DFT results

According to PBEsol on rescaled r2SCAN geometries, an extra Cl atom in amorphous Mo2C (mean over cells, without zero-point energy) (remark: not checked against measurements; an unconverged hop may be higher; for H in metallic glasses such barriers are mostly above the measured ones; a learned potential made the glass) has a per-atom activation energy of the permeation coefficient with Cl2 gas as the reference state of 3.93 eV. According to r2SCAN, an additional C atom in a-Ta75Si25 (averaged over supercells, no ZPE correction) (remark: not checked against measurements; for H in metallic glasses such barriers are mostly above the measured ones; a learned potential made the glass) has an activation energy for permeation per atom, referenced to carbon in diamond of 0.83 eV. According to r2SCAN, an additional O atom in a-W64B20N16 (single-cell value without ZPE, topmost saddle of the optimal percolation path, neighbors W (1.97 Å), W (2.03 Å), W (2.18 Å)) (remark: not checked against measurements; an unconverged hop may be higher; for H in metallic glasses such barriers are mostly above the measured ones; a learned potential made the glass) has a per-atom activation energy of the permeation coefficient with spin-triplet O2 gas as the reference of -0.44 eV. According to PBEsol on rescaled r2SCAN geometries, an additional B atom in a-W2N (in one cell, at the highest saddle of the easiest endless path, with nearby atoms W 2.03, W 2.11, N 2.31, W 2.41, W 2.53 Å away, without zero-point energy) (remark: not checked against measurements; a cell of the glass isn't fully settled; the settled glass's own saddles weren't calculated, which makes the barrier unsure; for H in metallic glasses such barriers are mostly above the measured ones; a learned potential made the glass) has an Ea for permeation per atom, referenced to α-rhombohedral B of 1.27 eV and a diffusion barrier of 2.41 eV. According to PBEsol on rescaled r2SCAN geometries, an extra F atom in amorphous Hf41Si11N48 (mean over cells, without zero-point energy) (remark: not checked against measurements; for H in metallic glasses such barriers are mostly above the measured ones; a learned potential made the glass) has a per-atom activation energy of the permeation coefficient with F2 gas as the reference state of -2.40 eV. According to r2SCAN, an additional C atom in a-Ru72B28 (single amorphous cell, rate-limiting saddle of the minimum-barrier percolation path, nearby Ru at 1.87, 1.91, 1.96 and 2.22 Å, without ZPE correction) (remark: not checked against measurements; for H in metallic glasses such barriers are mostly above the measured ones; a learned potential made the glass) has an activation energy for permeation per atom, referenced to carbon in diamond of 1.98 eV. According to PBEsol on rescaled r2SCAN geometries, an additional He atom in a-Ru50Ta50 (single cell, highest saddle of the easiest percolating path, neighbours Ta 1.81, Ta 2.08, Ru 2.27 Å, no ZPE) (remark: not checked against measurements; for H in metallic glasses such barriers are mostly above the measured ones; a learned potential made the glass) has an activation energy of permeation per atom, from He gas of 3.89 eV and a diffusion barrier of 1.57 eV. According to r2SCAN, an additional N atom in a-Ir45Ta55 (in one cell, at the highest saddle of the easiest endless path, with nearby atoms Ta 2.02, Ta 2.07, Ir 2.19, Ir 2.20, Ta 2.58 Å away, without zero-point energy) (remark: not checked against measurements; for H in metallic glasses such barriers are mostly above the measured ones; a learned potential made the glass) has a per-atom activation energy of the permeation coefficient with N2 gas as the reference state of 0.13 eV and a diffusion barrier of 2.27 eV. At the RPBE on rescaled r2SCAN geometries level, an additional Ar atom in a-TiSi (averaged over supercells, no ZPE correction) (remark: not checked against measurements; the chain of hops may not join up in DFT; for H in metallic glasses such barriers are mostly above the measured ones; a learned potential made the glass) shows an activation energy of permeation per atom, from Ar gas of 7.43 eV. At the r2SCAN on rescaled PBEsol geometries level, an additional O atom in a-VN (begun with parallel moments, in one cell, at the highest saddle of the easiest endless path, with nearby atoms V 1.93, V 1.98, V 2.00 Å away, without zero-point energy) (remark: not checked against measurements; this functional tends to overestimate metals' moments; for H in metallic glasses such barriers are mostly above the measured ones; a learned potential made the glass) shows a per-atom activation energy of the permeation coefficient with spin-triplet O2 gas as the reference of -1.30 eV.